Calculated properties

Mg₄SnS₆ (Cc, monoclinic) by r2SCAN shifted to the HSE06 gap -> refractive index at 589 nm in a direction 21° from the a axis 2.19, refractive index at 589 nm for light polarized along b 2.20, RI at 589 nm (38° from the c axis) 2.30